Compound  Space group  System  Functional  Remark  Result
CuMg4Pt  #97  -  BEEF-vdW  -  E_f -0.4 eV atom⁻¹
silver tetracyanoborate  #215  -  GGA-PBEsol  -  V/N 18 Å^3/atom
magnesium fluorotitanate  #12  -  r²SCAN  -  E_f -3.8 eV atom⁻¹
Au2Cu2SbSn  #107  (001) in-plane biaxial strain of -1%  GGA-PBEsol  -  electronic density of states near the Fermi level (within about 0.2 eV) 0.321 states/eV per atom; E_strained − E_unstrained 0.900 meV atom⁻¹; average in-plane normal stress (+ tensile, − compressive) -0.785 GPa
AsBiCdSn  #24  -  PET-MAD-S 1.6 (machine-learned potential)  -  K0 43 GPa
Mg2O7SrZr2  #44  at the lattice parameters of SrMg2Ti2O7  r²SCAN  -  calculated Eg 4.1 eV
MnPtSe4  #10  -  r2SCAN+rVV10+SOC  not the ground state  net magnetic moment μ 0.5 μB per atom
Rh2PtNiAl4  R-3m  +4.5% shear strain between [1-100] and [0001]  GGA-PBEsol  -  calculated Eg 0.0 eV
KORb  #166  -  HSE  doubtful  harmonic average of the effective mass of holes over crystal directions 3.704 mₑ
Mg6SO3Se2  P1  -  GGA-PBEsol  -  lowest zone-centre optic mode frequency (negative when imaginary) 60.71 cm⁻¹; average high-frequency dielectric constant 4.519; n∞ (orientational average) 2.126
aluminum orthotantalate  #216  -  HSE  without LO-TO splitting  highest phonon wavenumber at q = 0 (without LO–TO splitting) 1078 cm⁻¹
Na2TlNbO4  I-42m  -3% biaxial strain in the (001) plane  HSE  -  calculated Eg 4.4 eV
C4Ta3Ti2V  #5  -  PET-OMat-S (machine-learned potential)  -  K0 207 GPa
In3AlNAs3  Cm  -  PET-OMat-S (machine-learned potential)  -  lowest zone-centre optic mode frequency (negative when imaginary) 34.90 cm⁻¹
AuCuO4Pb2  #123  at the lattice parameters of Ba2CuAuO4  r²SCAN  without LO-TO splitting  highest phonon wavenumber at q = 0 (without LO–TO splitting) 585 cm⁻¹
ordered CdS0.8Se0.2  #160  -  r²SCAN  without LO-TO splitting  highest phonon wavenumber at q = 0 (without LO–TO splitting) 294 cm⁻¹
Au2CoSc3  #123  -  r²SCAN  -  electronic density of states near the Fermi level (within about 0.2 eV) 0.591 states/eV per atom; spin polarization ratio near the Fermi energy 12.85 %; arithmetic mean of the Voigt and Reuss shear moduli 45.10 GPa; isotropic Young's modulus in the Voigt–Reuss–Hill (VRH) scheme 119.2 GPa; C11 168.6 GPa; C12 65.40 GPa
ordered Ge0.25Si0.75  #115  at 1.5 GPa  GFN1-xTB (tight binding)  -  V/N 22 Å^3/atom
Zr3Nb3C4  C2  -  GGA-PBEsol  -  ρ(300 K) 71 μΩ cm
CoMoNb2  #123  under uniaxial strain of +3.6% in the [001] direction  r²SCAN  without LO-TO splitting  highest phonon wavenumber at q = 0 (without LO–TO splitting) 238 cm⁻¹
CuSc2Zn3  #166  -  r²SCAN  -  ρλ figure of merit for c-axis transport 14.13 10⁻¹⁶ Ω m²
La2MgPt2  #71  -  HSE  without LO-TO splitting  highest phonon wavenumber at q = 0 (without LO–TO splitting) 258 cm⁻¹
Ba2LaNbO6  C2/m  +2% uniaxial strain along [100], other dimensions held  PET-MAD-S 1.6 (machine-learned potential)  -  lowest zone-centre optic mode frequency (negative when imaginary) 45.60 cm⁻¹
O6Pb3Sn  #148  -  LDA  -  average high-frequency dielectric constant 7.262; n∞ (orientational average) 2.695; lowest zone-centre optic mode frequency (negative when imaginary) 72.86 cm⁻¹